Simulation summary

| Crystal | System | Theory | Remark | Result |
|---|---|---|---|---|
| SiClI2* dissociation into SiClI* and I* on the Si-terminated C49-TiSi2(021) surface (a < c < b) | - | r2SCAN+rVV10//rev-vdW-DF2 | the same calculation in rev-vdW-DF2 missed its lab check; the surface itself rearranges; an adsorbate has partly split; further bonds break past the saddle | activation energy from the adsorbed reactant 0.12 eV |
| splitting of chemisorbed MoOBr4 into adsorbed MoOBr3 and a bromine adatom on Si-terminated Mo5Si3(110) | - | r2SCAN+rVV10//rev-vdW-DF2 | the same calculation in rev-vdW-DF2 missed its lab check | activation energy from the adsorbed reactant 0.09 eV; transition-state energy referenced to the vapour-phase reactant -4.13 eV |
| the reaction SiCH3* → CH3* + Si* on Co/Si-terminated CoSi2(110) | - | rev-vdW-DF2 | this method missed its lab check | activation energy from the adsorbed reactant 1.53 eV |
| the reaction Ru(Me-amd)2(CO)2* → Ru(Me-amd)2(CO)* + CO* on Ru/Si-terminated CsCl-type RuSi(110) | Me-amd: N,N'-dimethylacetamidinate | rev-vdW-DF2 | this method missed its lab check; the barrier may be too low, as DFT didn't follow the whole path | activation energy from the adsorbed reactant 0.02 eV; transition-state energy referenced to the vapour-phase reactant -1.27 eV |
| bond-breaking step CH3OH* → CH3O* + H* on chlorine-precovered molybdenum (110), 5.3 Cl nm⁻² | slab cell with a surface area of 1.12 nm² | RPBE//rev-vdW-DF2 | the layer rearranges into a higher form than its reference, and a lower one may exist | activation energy from the adsorbed reactant 0.68 eV; Ea,rev (from separately adsorbed products) 1.55 eV; transition-state destabilisation relative to the clean surface, both energies referenced to the gas (positive = less stable) 0.59 eV |
| H loss from CH3CH2CHC* to give CH3CHCHC* and H* on the Si-terminated (10-11) facet of hexagonal-phase MoSi2 | - | RPBE//rev-vdW-DF2 | - | activation energy from the adsorbed reactant 1.56 eV |
| Ni(CH2CHCH2)2* → Ni(CH2CHCH2)(CH2CHCH)* + H* on Ni/Si-terminated NiSi(111) with 5.2 preadsorbed CH3 per nm² | slab cell with a surface area of 1.16 nm² | RPBE//rev-vdW-DF2 | the surface itself rearranges; the layer rearranges into a higher form than its reference, and a lower one may exist; the reactant is unbound in this method, so this means little | activation energy from the adsorbed reactant 3.12 eV |
| CH3N(CH3)NH* → CH3N(CH2)NH* + H* on Pt(111) | - | RPBE//rev-vdW-DF2 | the barrier may be too low, as DFT didn't follow the whole path | activation energy from the adsorbed reactant 0.58 eV |
| the reaction Ta(CH3)(NH)Cl* → Ta(CH3)Cl* + NH* on N-terminated ε-TaN(10-11) | - | RPBE//rev-vdW-DF2 | the saddle has no imaginary mode on a rigid slab | activation energy from the adsorbed reactant 0.98 eV |
| the reaction Hf(CH3O)(MeCp)(CH3)* → Hf(CH3O)(MeCp)* + CH3* on Hf/N-terminated HfN(100) | - | r2SCAN+rVV10//rev-vdW-DF2 | the same calculation in rev-vdW-DF2 missed its lab check; the saddle has no imaginary mode on a rigid slab | activation energy from the adsorbed reactant 0.67 eV |
| SiHCl3* dissociation to SiHCl2* + Cl* on the Ti5Si3(0001) surface exposing both Si and Ti | - | RPBE//rev-vdW-DF2 | the program warned about an electronic state; the saddle has no imaginary mode on a rigid slab; the barrier may be too low, as DFT didn't follow the whole path; it probably has a faster way to split | activation energy from the adsorbed reactant 0.17 eV |
| Co(CO)2(NO)* fragmentation step giving Co(CO)(NO)* + CO* on an Co(0001) slab | - | r2SCAN+rVV10//rev-vdW-DF2 | the same calculation in rev-vdW-DF2 missed its lab check; a ligand is bound by another atom than usual | activation energy from the adsorbed reactant 0.66 eV |
| CHC(O)CC(CH)O* fragmentation step giving CHC(O)CCO* + CH* on an Ir(100) slab | - | rev-vdW-DF2 | this method missed its lab check | activation energy from the adsorbed reactant 0.84 eV |
| WO2Cl2* → WO2Cl* + Cl* on H-precovered, Si-terminated tetragonal WSi2(112) (7.2 H/nm²) | slab cell with a surface area of 1.24 nm² | r2SCAN+rVV10//rev-vdW-DF2 | the same calculation in rev-vdW-DF2 missed its lab check on clean surfaces' barriers; the layer rearranges into a higher form than its reference, and a lower one may exist; the saddle has no imaginary mode on a rigid slab | activation energy from the adsorbed reactant 0.81 eV |
| the reaction CHCCHO* → CHCCH* + O* on Rh(100) | - | rev-vdW-DF2 | this method missed its lab check | activation energy from the adsorbed reactant 1.14 eV; transition-state energy referenced to the vapour-phase reactant -2.92 eV |
| the reaction HfCp2Cl* → HfCp2* + Cl* on Si-terminated HfSi(210) (axes b < c < a) | - | r2SCAN+rVV10//rev-vdW-DF2 | the same calculation in rev-vdW-DF2 missed its lab check; the top lies below the separated reactants or products | activation energy from the adsorbed reactant 0.69 eV |